Computed values

Compound & Space group & Case & Functional & Result \\
\hline
C$_{8}$H$_{4}$As$_{2}$ & P2$_{1}$/c, monoclinic & at 4 GPa & r2SCAN+D4 & theoretical band gap 0.8 eV \\
Hf$_{4}$BC$_{3}$ & Pm$\bar{3}$m, cubic & - & DFT (PBEsol) & density of states within about 0.2 eV of the Fermi level 0.263 states/eV per atom \\
TiPdSi2 & Pmmm & - & DFT (PBEsol) & lowest optical phonon at the zone centre (negative if imaginary) 88.74 cm⁻¹ \\
V$_{2}$Pb & I4/mmm, tetragonal & - & r2SCAN-L & density of states within about 0.2 eV of the Fermi level 0.693 states/eV per atom; mean Fermi velocity 2.843 10⁵ m/s \\